DFT results

crystal, space group, system, method, remark, result
Pb3Mn3P2TeO14, P321, "neutral Pb vacancy, 46-atom cell", r2SCAN meta-GGA, not the ground state; doubtful, calculated widest gap near the Fermi level 0.733 eV
Hf4Ir4Co4ZnIn3, P-43m, -, PBEsol+DMFT, -, largest lasting moment of a d shell in the paramagnet 0.615 μB; largest instantaneous moment of a d shell 1.490 μB; mass enhancement of the quasiparticles 1.994